We ran PBEsol on ZnSiO₃ (zinc metasilicate) in Pm3̄m, #221 and found that its bulk modulus is 253 GPa. Measurements on ZnSiO3 (high-pressure P21/c clinopyroxene) find a bulk modulus of 68 GPa (K0 of high-pressure phase). We ran MACE-MPA-0 (machine-learned potential) on Zn₃HgCd₂O₆ in P3m1, #156 and found that its bulk modulus is 104 GPa.